{"formula": "Ti4CN2", "sg": "I4/mmm", "xc": "DFT-PBEsol", "single-crystal elastic constant C33 [GPa]": 435.8, "single-crystal elastic constant C44 [GPa]": 136.9, "VRH Poisson's ratio": 0.261, "longitudinal wave speed cL in a polycrystal [km s⁻¹]": 9.092, "S-wave velocity of the polycrystalline material [km s⁻¹]": 5.174, "θD from elastic constants [K]": 775.4}
{"formula": "TaNbW2", "sg": "P4/mmm", "xc": "DFT-PBEsol", "orientation-averaged ρλ product [10⁻¹⁶ Ω m²]": 6.726, "bulk resistivity × MFP, basal plane [10⁻¹⁶ Ω m²]": 6.770, "ρ0λ along c [10⁻¹⁶ Ω m²]": 6.641, "VRH Poisson's ratio": 0.353, "longitudinal wave speed cL in a polycrystal [km s⁻¹]": 4.782, "S-wave velocity of the polycrystalline material [km s⁻¹]": 2.280}
{"formula": "BN", "sg": "F-43m", "case": "at 8 GPa", "measured": "BN (cubic, F-43m) at ambient pressure: band gap 6.5 eV", "xc": "hybrid DFT (HSE06)", "theoretical band gap [eV]": 5.98}
{"formula": "δ-Ni2Al3", "sg": "P-3m1", "case": "uniaxial [0001] strain of +3%", "xc": "DFT-PBEsol", "mean ε_trans [%]": -0.546}